DFT results

Crystal & Case & Theory & Remark & Thermochemical threshold energy at 0 K [eV] \\
\hline
dissociative electron attachment to gas-phase AsHI yielding AsH⁻ + I & - & ωB97M-V//ωB97X-D3(BJ) & not checked against measurements & 0.93 \\
the gas-phase dissociative electron attachment e⁻ + AlH(NEtMe) → Al(NEtMe) + H⁻ & - & B2GP-PLYP-D3(BJ)//ωB97X-D3(BJ) & not checked against measurements & 1.22 \\
W(C2H4)(CO)3⁺ + CO + 2e⁻ channel in electron ionization of gas-phase W(C2H4)(CO)4 & - & B2GP-PLYP-D3(BJ)//ωB97X-D3(BJ) & not checked against measurements & 9.76 \\
gas-phase dissociative ionization e⁻ + Nb(NtBu)(NEt2)3 → Nb(NEt2)3⁺ (rearranged) + NtBu + 2 e⁻ & - & PBE0-D3(BJ)//ωB97X-D3(BJ) & not checked against measurements & 10.29 \\
the gas-phase ion-pair formation e⁻ + CH2=CHCN → C2H3⁺ + CN⁻ + e⁻ & parent molecule: acrylonitrile & B2GP-PLYP-D3(BJ)//ωB97X-D3(BJ) & not checked against measurements & 10.40 \\
dissociative electron attachment to gas-phase CoOI2 yielding CoI2⁻ + O & - & CCSD(T)//ωB97X-D3(BJ) & not checked against measurements; a ground state's spin is unsure & -0.85 \\
gas-phase dissociative ionization e⁻ + HfCl3(OPh) → HfCl2(OPh) + Cl⁺ + 2 e⁻ & - & ωB97M-V//ωB97X-D3(BJ) & not checked against measurements & 18.28 \\
the gas-phase dissociative ionization e⁻ + InBr3 → InBr2 + Br⁺ + 2 e⁻ & - & r2SCAN-D4//ωB97X-D3(BJ) & not checked against measurements & 14.93 \\
gas-phase dissociative electron attachment e⁻ + Ru(CO)(CNMe) → Ru(CO)⁻ + CNMe & CNMe: methyl isocyanide & B2GP-PLYP-D3(BJ)//ωB97X-D3(BJ) & not checked against measurements; a ground state's spin is unsure; spin-contaminated & 1.09 \\
gas-phase ion-pair dissociation e⁻ + SbOF2 → SbF2⁺ + O⁻ + e⁻ & - & CCSD(T)//ωB97X-D3(BJ) & not checked against measurements & 10.37 \\
dissociative electron attachment to gas-phase AsHF yielding AsF⁻ + H & - & CCSD(T)//ωB97X-D3(BJ) & not checked against measurements & 1.78 \\
the gas-phase dissociative ionization e⁻ + BiH2 → BiH + H⁺ + 2 e⁻ & - & ωB97M-V//ωB97X-D3(BJ) & not checked against measurements & 15.62 \\